First-principles data

hexagonal lithium zinc antimonide, element: Li by r²SCAN, harmonic → root-mean-square displacement of Li along one axis at 298 K by r2SCAN 0.194 Å
MoSc2O6 (space group No. 150) by r²SCAN+U → shear modulus 71 GPa, Young's modulus 187 GPa
InCdAsS (space group No. 160) by r²SCANh → formation energy -0.61 eV/atom
Ga2Ti7O6 (space group C2/m) by r2SCAN meta-GGA → net magnetic moment 0.00 μB/atom
Sn2Mg4Ba (space group No. 136) by r2SCAN meta-GGA → bulk modulus 41 GPa
Ca4Fe9O17 (space group C2) by r²SCAN+rVV10 → bulk modulus 157 GPa
Sc6SbO12 (space group No. 148) by r2SCAN meta-GGA (remark: the magnetic order is undecided) → largest atomic moment 0.11 μB, magnetisation 0.05 T, size of the spin polarisation at Fermi level 93 %, lead of parallel spins over the best other order 3 meV per magnetic atom
Mg2TiO4 (space group P4122) by r2SCAN meta-GGA → share of the positive part of the expansion at 300 K that modes with a negative Grüneisen parameter cancel, by r2SCAN 0.00 %, mean linear thermal expansion at 300 K in the full quasi-harmonic approximation by r2SCAN 7.9 10⁻⁶/K, mismatch between 5 × 10⁻⁶/K and the mean linear thermal expansion from 300 to 1000 K by r2SCAN 4.61 10⁻⁶/K; vs experiment: Mg2TiO4 (qandilite, Fd-3m): linear thermal expansion coefficient 9.2 10⁻⁶/K (powder, 298 K, 25 C term of polynomial fit to lattice parameters over 25-890 C, high-temperature neutron diffraction)
C3A (Ca3Al2O6) (space group No. 139) by r2SCAN meta-GGA → lattice thermal conductivity along a at 300 K by the Boltzmann equation in r2SCAN 8.43 W/(m K), lattice thermal conductivity along b at 300 K by the Boltzmann equation in r2SCAN 8.43 W/(m K), lattice thermal conductivity along c at 300 K by the Boltzmann equation in r2SCAN 4.67 W/(m K), free path beyond which half of the heat is carried at 300 K by the Boltzmann equation in r2SCAN 5.8 nm, mean lattice thermal conductivity with one isotope of each element at 300 K by the Boltzmann equation in r2SCAN 7.21 W/(m K), share of the heat-carrying phonons' scattering that is by four-phonon collisions at 300 K by the Boltzmann equation in r2SCAN 13.6 %
Rh2O3(II)-type aluminium oxide by HSE06 hybrid DFT → theoretical least direct gap 7.56 eV; vs experiment: Al2O3 (sapphire, R-3c): band gap 9.0 eV (300 K)
SnZr2N (space group No. 194) by linear response in r²SCAN → electron-phonon coupling λ 0.529
Nb4TaSr2O9 (space group No. 123) by r²SCAN, for the best-conducting or the mean polarisation (remark: above a zero of ε1 at 0.87 eV that is too damped to count) → energy of the lowest plasmon for the best-conducting or the mean polarisation 2.52 eV
ReHfSi (space group No. 189) by r2SCAN meta-GGA → phonon-limited resistivity at 300 K 46.2 μΩ cm
GaHg2AgSe4 (space group No. 121) by Boltzmann equation in r²SCAN → mean width of the phonons, as a share of their frequency, at 300 K by the Boltzmann equation in r2SCAN 8.96 %
Cd5HgO6 (space group No. 12) by r2SCAN meta-GGA → volume 13.2 Å³/atom
MgZn3O4 (space group Pmn21), temperature: 300, grain: 20 by r2SCAN meta-GGA → lattice thermal conductivity along c at 300 K by the Boltzmann equation in r2SCAN 30.30 W/(m K)
YScSb (space group P4/nmm) by r²SCAN+rVV10 → shear modulus 48 GPa, Young's modulus 119 GPa
ZrPbTl2S4 (space group No. 15) by r2SCAN meta-GGA → formation energy -1.06 eV/atom
Sn2InPd (space group No. 123) by r²SCAN+rVV10 → formation energy 0.00 eV/atom
La2CdGe3 (space group Pnma) by r2SCAN meta-GGA → bulk modulus 68 GPa
MoTa7 (space group No. 123) by r²SCAN+rVV10 → volume 17.5 Å³/atom
LiAlTe2 (space group I-42d) by r2SCAN meta-GGA → lattice thermal conductivity in its best direction at 300 K by the Boltzmann equation in r2SCAN 8.62 W/(m K)
Hg2Sr3 (space group No. 127) by DFT (PBEsol) → bulk modulus 26 GPa
LaTlS2 (space group No. 166) by G0W0 from r²SCAN (with r²SCAN's spin-orbit coupling added) → theoretical least direct gap by G0W0 with spin-orbit coupling 3.28 eV, theoretical excess of the least direct gap over the band gap by G0W0 with spin-orbit coupling 0.35 eV